Computed values

Task: estimate the GGA-PBEsol result for Sr₄As₂ClBr (No. 10) (under biaxial strain of +2% in the (100) plane, other dimensions fixed).
Answer: energy relative to the unstrained cell 6.191 meV/atom and mean in-plane stress, positive in tension 1.534 GPa